First-principles data

A surface Ir atom (bonded to 9 Ir, and to N of the adsorbate; 0.1 Å above the adsorbate-free surface's top heavy atom) beside intact adsorbed N2O on bare (111)-oriented iridium surface (0.98 nm⁻² coverage) was studied in r2SCAN+rVV10 (remark: at best metastable, as a reacted form is lower), where its shortest Ir–Ir bond length equals 2.71 angstrom, its longest Ir–Ir bond equals 2.76 angstrom and its interatomic distance of the Ir-N bond (substrate to adsorbate) equals 1.98 angstrom.